{"formula": "the Σ13 (510)[001] symmetric tilt grain boundary in rock-salt MgO", "xc": "HSE06", "remark": "not checked against measurements", "GB energy [J/m²]": 1.587}
{"formula": "reaction Ni(Me-amd)* → Ni* + Me-amd* on Al/Ni-terminated NiAl(110) precovered with 4.3 CN per nm²", "case": "0.94 nm² cell, Me-amd: N,N'-dimethylacetamidinate", "xc": "harmonic transition-state theory on r²SCAN+rVV10//rev-vdW-DF2", "remark": "the same calculation in rev-vdW-DF2 missed its lab check on clean surfaces' barriers; the surface itself rearranges; the saddle has no imaginary mode on a rigid slab; the layer rearranges into a higher form than its reference, and a lower one may exist; the search may have missed a lower arrangement of the layer", "log10 of the forward rate coefficient in s⁻¹ at 200 °C": 9.8, "log10 of the forward rate coefficient in s⁻¹ at 300 °C": 10.2, "log10 of the forward rate coefficient in s⁻¹ at 400 °C": 10.5}
{"formula": "[La(NH3)(OH)(H2O)7]2+ (solvent: water)", "case": "tricapped trigonal prismatic, singlet", "xc": "B3LYP-D4/C-PCM with no outer waters", "O–H bond length of the H with the most positive partial charge [angstrom]": 0.970, "ZPE [kJ mol⁻¹]": 562.3, "coordination number of lanthanum": 9}
{"formula": "single In atom on freestanding monolayer 1H-MoTe2 with an O_Te substitutional defect in the upper face", "xc": "rev-vdW-DF2 on r²SCAN+rVV10 geometries", "remark": "the same calculation in r2SCAN+rVV10 missed its lab check", "E_ads at the most favorable site, referenced to the isolated atom, positive for binding [eV]": 1.83, "saddle-point energy for permeation relative to the free atom [eV]": 1.69, "relative energy of the deepest site (zero: adatom on pristine sheet) [eV]": -0.68, "transition-state energy of through-layer migration, adatom on the pristine layer as reference [eV]": 2.84}